r2SCAN+rVV10 gives MoO2Cl2 adsorbed on a full inhibitor layer of (dimethylamino)trimethylsilane (bound by SiMe3(NMe2) → SiC5H14N* + ½ H2; 2.0 per nm²) on bare Rh(111) (0.99 nm² cell) (remark: r2SCAN+rVV10's magnetism here may be an artefact) a d(Cl_ads–Rh_surf), shortest of 2.49 angstrom, a d(O_ads–Rh_surf), shortest of 2.06 angstrom, a d(Mo_ads–Rh_surf), shortest of 2.41 angstrom, a vertical position of the precursor's Mo atom relative to the topmost non-hydrogen atom of the unperturbed layer, positive above of -2.4 angstrom and a net Bader charge on the adsorbed molecule of -0.78 e.